Computed values

When O on N's site next to interstitial H in wurtzite AlN in P63mc (in its lowest form at each charge) is calculated with DD-r²SCAN (remark: the pair may not be bound; not checked against measurements), the transition level above valence band (+2/0) is 2.89 eV, the pressure coefficient of the transition level's height above the valence band (+2/0) is -8 meV/GPa and the pressure coefficient of the transition level's depth below the conduction band (+2/0) is 52 meV/GPa. We ran r²SCAN-D4/SMD//B3LYP-D4 on the aqueous cleavage of the P-O bond of PO(OH)2-OPO(OH)2 (a cluster model of phosphosilicate glass) by F⁻ (3 further explicit waters, etchant at 1 mol/L, associative path) (remark: this method missed its lab check) and found that its Gibbs energy of the reactant complex relative to the separated reactants (25 °C) is -66.4 kJ/mol, its Gibbs energy of the first transition state relative to the separated reactants (P-F forms and H transfer, 25 °C) is 20.8 kJ/mol, its Gibbs energy of the intermediate relative to the separated reactants (adduct, 25 °C) is -6.8 kJ/mol, its Gibbs energy of the second transition state relative to the separated reactants (P-O breaks and 2 H transfers, 25 °C) is -2.7 kJ/mol and its Gibbs energy of the product complex relative to the separated reactants (25 °C) is -93.8 kJ/mol.